Calculated properties

Crystal & Case & Theory & Remark & E_seg,min (from a substitutional site in bulk NiSi, negative if bound) [eV] \\
\hline
Cl_Si at the (111) twin boundary of MnP-type NiSi & one segregated atom for every 1.14 nm² of boundary & RPBE & not checked against measurements & -0.60 \\